Calculated properties

With PET-MAD-S 1.6 (machine-learned potential), we obtain for Al3Ga2In2P7 [R3m] a lowest optical phonon at the zone centre (negative if imaginary) of 39.60 cm⁻¹. With GGA-PBEsol, we obtain for Co2LaMgSb2 [P-3m1] a lowest optical phonon at the zone centre (negative if imaginary) of 106.5 cm⁻¹. With GGA-PBEsol, we obtain for O6Th2Zr [P-3m1] a lowest optical phonon at the zone centre (negative if imaginary) of -69.67 cm⁻¹, a mean electronic relative permittivity of 5.261, a long-wavelength refractive index (mean over directions) of 2.294 and a birefringence (extraordinary less ordinary index) of -0.009. With GGA-PBEsol, we obtain for CsAgGeF6 [P312] a lowest optical phonon at the zone centre (negative if imaginary) of 23.31 cm⁻¹, a mean electronic relative permittivity of 2.099 and a long-wavelength refractive index (mean over directions) of 1.449. Calculations on VRuCoPd [Pmmm] with GGA-PBEsol yield a lowest optical phonon at the zone centre (negative if imaginary) of 53.77 cm⁻¹. Calculations on CGa2GeV4 [P-3m1] with SevenNet-l3i5 (machine-learned potential) yield a lowest optical phonon at the zone centre (negative if imaginary) of 55.71 cm⁻¹. With EAM (force field), we obtain for PdCuAu6 [I4/mmm] a lowest optical phonon at the zone centre (negative if imaginary) of 61.01 cm⁻¹. With r2SCAN+D3(BJ), we obtain for C12H12S4 [P2_1/c] (external pressure of 2 GPa) a lowest optical phonon at the zone centre (negative if imaginary) of 27.08 cm⁻¹. With MACE-MPA-0 (machine-learned potential), we obtain for SnGe3Si6 [Imm2] a lowest optical phonon at the zone centre (negative if imaginary) of 54.63 cm⁻¹. Calculations on Ce3FeIn [Pm-3m] with r²SCAN yield a lowest optical phonon at the zone centre (negative if imaginary) of 54.88 cm⁻¹. Calculations on Cd3HgS2Te2 [R3m] with MACE-MPA-0 (machine-learned potential) yield a lowest optical phonon at the zone centre (negative if imaginary) of 22.68 cm⁻¹. Calculations on TiSiO4 [Cmmm] with DFT-LDA yield a lowest optical phonon at the zone centre (negative if imaginary) of 107.8 cm⁻¹. Calculations on gallium orthovanadate [C2/m] with PET-OMat-S (machine-learned potential) yield a lowest optical phonon at the zone centre (negative if imaginary) of 111.8 cm⁻¹. With GGA-PBEsol, we obtain for AuBa5Zn4 [P4/mmm] a lowest optical phonon at the zone centre (negative if imaginary) of 27.79 cm⁻¹. Calculations on CuGePd2 [Fm-3m] with GGA-PBEsol yield a lowest optical phonon at the zone centre (negative if imaginary) of 131.6 cm⁻¹. Calculations on Mo7Ni [P2/m] with GGA-PBEsol yield a lowest optical phonon at the zone centre (negative if imaginary) of -79.18 cm⁻¹. With SevenNet-0 (machine-learned potential), we obtain for Pt3Rh2Al [Cmmm] a lowest optical phonon at the zone centre (negative if imaginary) of 34.13 cm⁻¹. With PET-MAD-S 1.6 (machine-learned potential), we obtain for YScAu2Ge2 [P3m1] a lowest optical phonon at the zone centre (negative if imaginary) of 70.43 cm⁻¹. Calculations on ordered Sn0.1875Ge0.4375Si0.375 [R3m] with MACE-MPA-0 (machine-learned potential) yield a lowest optical phonon at the zone centre (negative if imaginary) of 29.96 cm⁻¹. With GGA-PBEsol, we obtain for LaCo2Ge2 [I4/mmm] a lowest optical phonon at the zone centre (negative if imaginary) of 130.9 cm⁻¹. Calculations on Cu5Mn [Cmmm] with GGA-PBEsol yield a lowest optical phonon at the zone centre (negative if imaginary) of 155.5 cm⁻¹. With DFT-LDA, we obtain for AlAuGeSe4 [I-4] a lowest optical phonon at the zone centre (negative if imaginary) of 35.88 cm⁻¹. With MACE-MPA-0 (machine-learned potential), we obtain for CoPdSn6 [R-3] a lowest optical phonon at the zone centre (negative if imaginary) of 10.56 cm⁻¹. With MACE-MPA-0 (machine-learned potential), we obtain for Ag4AuCoSn6 [P-3m1] a lowest optical phonon at the zone centre (negative if imaginary) of 29.38 cm⁻¹.